Computed values

Task: estimate the HSE06 result for V_O close to the interface in SiO2/Si(001) model 2 (0.2 Å into the amorphous SiO2 from interface 1, at a site bonded to 2 Si) (remark: one site in one model; one charge is only metastable; this method missed its lab check; includes rebonding).
Answer: vertical level above valence band of Si (charge +1 to 0) 0.92 eV, relaxation energy after the vertical transition (charge +1 to 0) 2.93 eV and mass-weighted displacement ΔQ between the charge states (+1/0) 13.8 amu^½ Å